formula & symmetry & theory & remark & result \\
\hline
orthorhombic ordered InP0.5As0.5 & Pmn21 & r2SCAN+D4+SOC & doubtful: it includes the strain energy of another functional's geometry & energy of formation -0.37 eV/atom \\
tetragonal NiRh2Ti3 & P4/mmm & DFT-r2SCAN & - & volume 14.3 Å³/atom \\
monoclinic ordered AgAlSe1.5S0.5 & C2 & DFT (LDA) & - & volume 22.4 Å³/atom \\
monoclinic CaGa2Mg2N4 & Cm & DFT-r2SCAN & - & static permittivity 16.5 \\